{"formula": "Mg₂ZnSeS₂", "sg": "Cmc2₁, orthorhombic", "xc": "DFT (r2SCAN)", "heat capacity per unit mass at constant volume and 298 K [J g⁻¹ K⁻¹]": 0.524}
{"formula": "Ba5Te4Se", "sg": "Immm", "xc": "r2SCAN+rVV10", "heat capacity per unit mass at constant volume and 298 K [J g⁻¹ K⁻¹]": 0.193}
{"formula": "CsCd(NO₂)₃ (cesium cadmium nitrite)", "sg": "R3, rhombohedral", "xc": "DFT (r2SCAN)", "heat capacity per unit mass at constant volume and 298 K [J g⁻¹ K⁻¹]": 0.514}
{"formula": "Ag₃AuO₂", "sg": "R3̄m, rhombohedral", "xc": "DFT (r2SCAN)", "heat capacity per unit mass at constant volume and 298 K [J g⁻¹ K⁻¹]": 0.234}
{"formula": "K₄Na₂TeO₆", "sg": "P2₁/c, monoclinic", "xc": "DFT (r2SCAN)", "heat capacity per unit mass at constant volume and 298 K [J g⁻¹ K⁻¹]": 0.640}
{"formula": "AgCd2GaTe4", "sg": "I-42m", "xc": "r2SCAN+rVV10", "heat capacity per unit mass at constant volume and 298 K [J g⁻¹ K⁻¹]": 0.212}
{"formula": "Zr2FePdSb2", "sg": "I-42d", "xc": "DFT (r2SCAN)", "heat capacity per unit mass at constant volume and 298 K [J g⁻¹ K⁻¹]": 0.239}
{"formula": "ordered CdTe₀.₅S₀.₅", "sg": "I4̄2d, tetragonal", "xc": "r2SCAN+rVV10", "heat capacity per unit mass at constant volume and 298 K [J g⁻¹ K⁻¹]": 0.247}